formula & symmetry & case & theory & average DOS within approximately ±0.2 eV of the Fermi level [states/eV per atom] \\
\hline
Y6CSe5 & C2/m & (010) surface, 5.9 Å film & LDA & 0.680 \\